Computed values

Calculations on RuNiCuAl₃ [#38] with PET-OMat-S (machine-learned potential) yield an average volume per atom of 12.9 Å3/atom.